hafnium nitride HfN (P6<sub>3</sub>/mmc), V<sub>N</sub>[0], in the hafnium-rich limit, using a cell of 36 atoms / PET-MAD-S 1.6 (machine-learned potential) / formation energy -0.12 eV
Y-Ga-Al compound YGa<sub>6</sub>Al (P4/mmm), C<sub>i</sub>[0], supercell size: 64 atoms, reference: pure elements / r2SCAN+SOC (remark: doubtful: it includes the strain energy of another functional's geometry) / formation energy 1.49 eV
SrYPb6 (Fm-3m), neutral Sr vacancy, 32-atom cell, from the pure elements / PBEsol / formation energy 1.91 eV
CuGePSe (R3m), V<sub>Ge</sub>[0], supercell size: 28 atoms, reference: pure elements / PET-OMat-S (machine-learned potential) / formation energy 1.79 eV